DFT results

| Compound | Symmetry | System | Functional | Result |
|---|---|---|---|---|
| FeO2 | P42/mnm | (110) surface | r²SCAN | surface energy 0.45 J m-2 |
| Nb₂TaSe₅ | Cm | - | r2SCAN+rVV10 | volume 20.5 Å³ per atom |
| Re₂MoNaO₆ | P1̄ | - | r²SCAN | volume 11.0 Å³ per atom |
| Co₃Nb₂As₆ | C2/m | - | r2SCAN+rVV10 | ΔH_f -0.28 eV atom⁻¹ |